Y8ZnAl2 (P-1), La substituting for Y (next to 2 Al, 10 Y and 1 Zn), 1 in 24 | GGA-PBEsol | mean density of states in a window of roughly ±0.4 eV centred on E_F: 1.055 states/eV per atom
Al2As6Ga5P (I-4m2), Te incorporated on the As sublattice (Te_As) (site 2 of 3), 1 out of 12 | r²SCAN (remark: doubtful) | energy of substitution: 1.46 eV
Ge4S2SeTe (P21/m), (010) surface, 9.8 Å film | r²SCAN | VBM depth below vacuum: 4.72 eV
As2La3SSc3 (Cm) | HSE | formation enthalpy: -1.21 eV per atom